First-principles data

SiC (P63mc), Mg on Si's site at the threading edge (a-type) dislocation, 4H polytype, Burgers vector 1/3⟨11-20⟩, line along [0001], glide plane (1-100), lowest core structure found, one defect per 10.1 Å of line / r²SCAN (remark: not checked against measurements) / ε(+1/0) − E_VBM,bulk at the core 0.72 eV / ε(0/-1) − E_VBM,bulk at the core 1.32 eV / charge transition level ε(+1/0) in the bulk, relative to the VBM 0.07 eV / charge transition level ε(0/-1) in the bulk, relative to the VBM 0.45 eV / charge transition level ε(-1/-2) in the bulk, relative to the VBM 0.84 eV
GaAs (F-43m), Au on Ga's site at the Ga core of the Lomer edge dislocation, Burgers vector 1/2⟨110⟩, line along ⟨110⟩, glide plane (001), core structure: 5/7 ring, one defect per 16.0 Å of line / r²SCAN (remark: not checked against measurements; includes the potential of a charged line, which depends on the cell; the crystal between the cell's cores is strongly sheared) / ε(+1/0) − E_VBM,bulk at the core 0.32 eV
gallium(III) phosphide (No. 216), interstitial hydrogen at the 30° Shockley partial with an phosphorus core, Burgers vector 1/6⟨112⟩, line along ⟨110⟩, glide plane (111), core structure: glide set, with its core atoms paired along the line, one defect per 15.4 Å of line / r²SCAN (remark: not checked against measurements) / charge transition level ε(+1/-1) in the bulk, relative to the VBM 1.03 eV
Si (Fd-3m), O on Si's site at the 30° Shockley partial, Burgers vector 1/6⟨112⟩, line along ⟨110⟩, glide plane (111), core structure: glide set, with its core atoms paired along the line, one defect per 15.4 Å of line / r²SCAN (remark: not checked against measurements) / charge transition level ε(0/-1) in the bulk, relative to the VBM 0.55 eV